DFT results

Crystal, Symmetry, System, Theory, Calculated largest energy gap near the Fermi level [eV], Calculated energy separation between the highest filled and lowest empty states [eV]
N5S5Cl, C2/c, "I substituting for Cl, 1 in 4", HSE06+D3(BJ), 1.691, 1.691